DFT results

NiAs-type TiAs (space group P63/mmc), (20-21) surface | DFT-r2SCAN | electron work function: 3.87 eV
Mg3Hf5C (space group P63/mcm), (10-10) surface | DFT-r2SCAN | electron work function: 3.96 eV
Ag4 Ba3 Cd4 (space group Immm), (411) facet | DFT-r2SCAN | electron work function: 2.83 eV
W3Cr (space group Fm-3m), (221) surface | DFT-r2SCAN | electron work function: 4.28 eV
Al1 Si1 Ti1 (space group Cmcm), (021) facet | DFT-r2SCAN | electron work function: 4.17 eV
Mo1 Pb1 Ti2 (space group Fm-3m), (210) facet | DFT-r2SCAN | electron work function: 3.83 eV
Cu4 Hf3 Si4 (space group Immm), (015) facet | DFT-r2SCAN | electron work function: 4.27 eV
Hf11N12 (space group P-1), (001) surface | DFT-PBEsol | electron work function: 2.47 eV
Cu7 Ge1 (space group Fm-3m), (110) facet | DFT-r2SCAN | electron work function: 4.43 eV
Zr2Cu2Al (space group Cmmm), (041) surface | DFT-r2SCAN | electron work function: 3.79 eV
N2 Ti1 Zr2 (space group C2/m), (20-1) facet | DFT-r2SCAN | electron work function: 2.97 eV
Fe1 Ga1 Mn1 (space group Pnma), (101) facet | DFT-r2SCAN | electron work function: 4.23 eV
Pt3 Te2 (space group R32), (10-10) facet | DFT-r2SCAN | electron work function: 4.86 eV
InSb2Se (space group P4/mmm), (110) surface | r²SCAN+rVV10 | electron work function: 4.36 eV
Bi2 In5 Te1 (space group I4/mcm), (100) facet | r²SCAN+rVV10 | electron work function: 4.30 eV
Mn1 Pt2 Si1 (space group Pnma), (110) facet | DFT-r2SCAN | electron work function: 4.89 eV
Ba3 N1 (space group P6_3/mcm), (11-20) facet | r²SCAN+rVV10 | electron work function: 2.47 eV
Al1 O4 Sr2 (space group I4/mmm), (001) facet | DFT-r2SCAN | electron work function: 3.96 eV
Sb3 Sn1 Zr5 (space group P6_3/mcm), (10-11) facet | DFT-r2SCAN | electron work function: 3.79 eV
Au1 Cu1 Sc2 (space group P4/mmm), (111) facet | r²SCAN+rVV10 | electron work function: 3.76 eV
Al2 Mn1 Si1 (space group P6_3/mmc), (10-10) facet | DFT-r2SCAN | electron work function: 4.53 eV
Fe1 Si2 Y1 (space group Cmcm), (150) facet | DFT-r2SCAN | electron work function: 4.02 eV
C49 titanium disilicide, (150) facet | r²SCAN+rVV10 | electron work function: 4.51 eV [experiment: TiSi2 (Fddd): work function 4 eV (approximate mid-value of reported values)]
ThCr2Si2-type SrPd2Sb2 (space group I4/mmm), (105) surface | DFT-r2SCAN | electron work function: 3.49 eV
Hf1 N6 Ti5 (space group C2/m), (10-1) facet | DFT-r2SCAN | electron work function: 2.61 eV
Li4SrCu2 (space group Cmmm), (131) surface | DFT-r2SCAN | electron work function: 3.16 eV
Ga1 Sb2 Te1 (space group P4/mmm), (001) facet | r²SCAN+rVV10 | electron work function: 4.52 eV
Al4 La1 Mg8 (space group I4/mmm), (112) facet | DFT-r2SCAN | electron work function: 3.62 eV
Ru1 Sc5 (space group C2/m), (101) facet | r²SCAN+rVV10 | electron work function: 3.50 eV
V5Ge3 (space group I4/mcm), (101) surface | DFT-r2SCAN | electron work function: 4.25 eV
YAg (space group Pm-3m), (211) surface | DFT-r2SCAN | electron work function: 3.14 eV
NiAs-type cobalt monoantimonide, (10-12) facet | r²SCAN+rVV10 | electron work function: 4.65 eV